First-principles data

Calculations on SnBeCu2Se4 [I-4, #82] with r²SCAN with spin–orbit coupling (remark: The undoped crystal's own electrons and holes change the coefficient by 10 μV/K or more up to 10¹⁸ per cm³ at 600 K and up to 10¹⁹ at 900 K, and the second set's often at heavier doping and lower temperature too. Those values, of which some even have their sign reversed, hang on the gap, and on giving electrons and holes the same relaxation time. r2SCAN usually makes a gap too narrow. HSE06 gives these bands a gap of 1.12 eV) yield a n_i(300 K) of 1.1e+15 per cm³, a n_i(600 K) of 4.2e+17 per cm³ and a n_i(900 K) of 5e+18 per cm³.
With r²SCAN with spin–orbit coupling, we obtain for C5H5N2NaO4 [P-1, #2] a n_i(900 K) of 4.9e+15 per cm³.